First-principles data

Calculations on the Fe_{Ni} defect in nickel(II) stannate (NiSnO3) in R3c (1 in 8) with DFT-PBEsol yield a ΔE_sub of -0.4 eV. With DFT-r2SCAN, we obtain for Lu substituting for W (site 2 of 2) in monoclinic WO3 in P21/c (1 in 8) (remark: doubtful) a ΔE_sub of 3.7 eV. Calculations on the I_{Te} defect in Sc10Sb3Te3 in P-62m (1 in 6) with OFR2 yield a ΔE_sub of 1.4 eV. Calculations on the Ca_{Sr} defect (site 2 of 2) in CuSr2Ba in R3m (1 in 14) with mBEEF (remark: doubtful: it includes the strain energy of another functional's geometry) yield a ΔE_sub of 0.1 eV. Calculations on the Se_{S} defect (site 3 of 4) in PtSTe in Pm (1 in 16) with rVV10 yield a ΔE_sub of 0.1 eV. Calculations on the Au_{Zn} defect in Al2ZnCu4Ti in P4/mmm (1 in 4) with vdW-DF-cx (remark: doubtful: it includes the strain energy of another functional's geometry) yield a ΔE_sub of 0.2 eV. With rev-vdW-DF2, we obtain for the Ta_{Nb} defect in NbZr3Te8 in R-3m (1 in 4) (remark: doubtful: it includes the strain energy of another functional's geometry) a ΔE_sub of 0.3 eV. Calculations on the Ag_{Mg} defect (14-fold site) in Sn2Mg6Ba in P4/mmm (1 in 24) with DFT-HSE06 yield a ΔE_sub of -0.2 eV. With r²SCAN+SOC, we obtain for the Pb_{Si} defect in Ga3Pt4Y2Si in P-4m2 (1 in 4) (remark: doubtful: it includes the strain energy of another functional's geometry) a ΔE_sub of 1.9 eV. Calculations on Mg substituting for Ag in SrScAg2 in P4/mmm (1 in 16) with MACE-MPA-0 (machine-learned potential) yield a ΔE_sub of 0.6 eV. With vdW-DF3-opt2, we obtain for Au substituting for Cu in NiAs-type SnCu in P63/mmc (1 in 16) (remark: doubtful: it includes the strain energy of another functional's geometry) a ΔE_sub of -0.3 eV. With DFT-PBEsol, we obtain for the F_{O} defect (site 3 of 3) in InCuO3 in R3m (1 in 21) a ΔE_sub of -1.2 eV. Calculations on the Mn_{Sb} defect (site 3 of 3) in hexagonal Sb2Te in P-3m1 (1 in 24) with DFT-HSE06 (remark: doubtful: it includes the strain energy of another functional's geometry) yield a ΔE_sub of 0.7 eV. Calculations on the Sc_{Ti} defect in Au4Pd2Ti in C2/m (1 in 4) with MACE-MPA-0 (machine-learned potential) yield a ΔE_sub of -1.1 eV. With WC, we obtain for the S_{As} defect in Zn2Si2P3As in C2 (1 in 4) (remark: doubtful: it includes the strain energy of another functional's geometry) a ΔE_sub of 0.1 eV. Calculations on the Au_{Zn} defect in Ga3Zn2Ca in P6/mmm (1 in 12) with r²SCAN+SOC yield a ΔE_sub of -0.7 eV. Calculations on the Pb_{Sn} defect in SnAg6Sb in P4/mmm (1 in 4) with DFT-PBEsol yield a ΔE_sub of 0.5 eV. With DFT-PBEsol, we obtain for the Pd_{Ag} defect (site 3 of 3) in CuAg2 in C2/m (1 in 24) a ΔE_sub of -0.2 eV. With r²SCAN+rVV10, we obtain for the P_{Te} defect (next to 3 Ti) in MnTiTe4 in P-3m1 (1 in 16) a ΔE_sub of 0.6 eV. Calculations on Se substituting for C (next to 6 Ta) in Ta2Nb3C2N3 in P3m1 (1 in 8) with rev-vdW-DF2 (remark: doubtful: it includes the strain energy of another functional's geometry) yield a ΔE_sub of 2.1 eV. Calculations on the Sb_{Ge} defect in SnZr5Ge2 in Fmmm (1 in 8) with PET-OMat-S (machine-learned potential) yield a ΔE_sub of 0.4 eV. Calculations on the Sc_{Ca} defect in WCa2O5 in C2 (1 in 8) with DFT-PBEsol yield a ΔE_sub of -0.1 eV. Calculations on the In_{Pd} defect (11-fold site) in Pd2Ge in P31m (1 in 18) with r²SCAN+SOC (remark: doubtful: it includes the strain energy of another functional's geometry) yield a ΔE_sub of 1.0 eV. With SevenNet-0 (machine-learned potential), we obtain for Nb substituting for Zr (11-fold site) in Hf2Zr7 in P-62m (1 in 21) a ΔE_sub of 0.3 eV.